| Crystal | Case | Method | Remark | E_vac − E_CBM [eV] |
|---|---|---|---|---|
| GaTe | sheet | r2SCAN | - | 3.70 |
| SnSSe | sheet, +1.5% uniaxial strain in its plane, at right angles to a shortest lattice vector, other dimensions held | vdW-DF2 | doubtful | 6.19 |
| PbBi2Se4 | sheet, +3% uniaxial strain in its plane, at right angles to a shortest lattice vector, other dimensions held | SCAN | - | 5.23 |
| Mo2SeTe3 | sheet, +1% uniaxial strain along a shortest lattice vector | PBE | doubtful | 4.00 |